Calculated properties

crystal, symmetry, method, number of electrons in occupied 5d states per Ce atom, band center ε_5d − E_F of occupied Ce states [eV], number of electrons in occupied 4f states per Ce atom, band center ε_4f − E_F of occupied Ce states [eV], number of electrons in occupied 5d states per Pt atom, band center ε_5d − E_F of occupied Pt states [eV]
Ce2Pt4Si2P, Cm, r2SCAN meta-GGA, 2.2, -3.24, 1.2, -0.49, 8.9, -3.96